Calculated properties

La3VN5 [I4/mcm] / DFT-r2SCAN / ΔE_f: -1.43 eV atom⁻¹
monoclinic Ba5YTe6 [C2/m] / r2SCAN+rVV10 / ΔE_f: -1.99 eV atom⁻¹
TiPd12Sb3 [P4/mmm] / DFT-r2SCAN / ΔE_f: -0.43 eV atom⁻¹
FeIn2TiO6 [P1] / r2SCAN+U / ΔE_f: -2.21 eV atom⁻¹
rhombohedral Rb3In(OH)6 [R-3c] / DFT-r2SCAN / ΔE_f: -1.42 eV atom⁻¹
Sc3Hf3NbN8 [R-3m] / DFT-r2SCAN / ΔE_f: -1.89 eV atom⁻¹
CsRb(BF4)2 [R-3m] / DFT-r2SCAN / ΔE_f: -3.25 eV atom⁻¹
orthorhombic NiV2Se5 [Cmcm] / r2SCAN+rVV10 / ΔE_f: -0.69 eV atom⁻¹
C14H10N2Se [C2/c] / r2SCAN+rVV10 / ΔE_f: 0.08 eV atom⁻¹
trigonal RbZnInCl6 [P-31c] / r2SCAN+rVV10 / ΔE_f: -1.65 eV atom⁻¹
rhombohedral CdMn3I8 [R-3m] / r2SCAN+U+rVV10 / ΔE_f: -0.81 eV atom⁻¹
orthorhombic ScFe2BC [Cmcm] / DFT-r2SCAN / ΔE_f: -0.35 eV atom⁻¹